## TiCoNi2Al2 (space group Cmmm), (010) face, t_film = 18.6 Å
PBEsol results
surface energy: 1.6 J/m2

## CsLiZrF6 (space group P312), (11-20) face, t_film = 8.2 Å
HSE06 results
calculated band gap: 6.5 eV

## YPdBi2 (space group P4/nmm)
PBEsol results
lattice constant a: 4.577 Å
lattice constant c: 9.304 Å
density: 10.45 g/cm³
mean distance to the nearest neighbour: 2.987 Å
shortest distance between two atoms: 2.795 Å

## LiAuP2 (space group Cc), Cu at the Au position, 1 out of 10
PET-OMat-S+D3(BJ) (machine-learned potential) results
substitution energy: 0.6 eV

## In3GaSe2S2 (space group Pm), neutral In-on-Ga antisite (next to 1 In and 3 S), 32-atom supercell
HSE06+D3(BJ) results
calculated widest gap near the Fermi level: 1.496 eV
calculated gap between filled and empty levels: 1.496 eV

## MnNi3Ga2 (space group P-3m1), (10-10) face, t_film = 3.5 Å
PET-OMat-S (machine-learned potential) results
surface energy: 1.7 J/m2

## Ta2WSi2 (space group P4/mbm), (100) face, t_film = 13.1 Å
HISS results
calculated band gap: 0.0 eV

## FrRbO4 (space group C2/m), (010) surface, 8.5 Å film
r2SCAN+D3(BJ)-ATM results
density of states within about 0.2 eV of the Fermi level: 1.901 states/eV per atom

## YFe3Ni2 (space group P6/mmm), neutral Y vacancy defect, 36-atom supercell
r²SCAN results
density of states within about 0.4 eV of the Fermi level: 0.788 states/eV per atom
spin polarisation near the Fermi level: -64.30 %
net spin moment of the cell: 53.92 μB
largest spin moment on one atom: 2.929 μB

## Ca2IrZn6 (space group P-3m1), (0001) face, t_film = 11.9 Å
optPBE-vdW results
remark: doubtful: it includes the strain energy of another functional's geometry
surface energy: 0.9 J/m2

## BaVS3 (barium vanadium trisulfide) (space group C222_1), (110) face, t_film = 11.4 Å
PBEsol results
density of states within about 0.2 eV of the Fermi level: 0.645 states/eV per atom
spin polarisation near the Fermi level: 69.31 %
largest spin moment on one atom: 0.663 μB

## Ga2PSb (space group P1), neutral H at an interstitial site, 32-atom simulation cell, with respect to the elemental phases
rMS-RPBEl results
remark: doubtful: it includes the strain energy of another functional's geometry
formation energy: 1.8 eV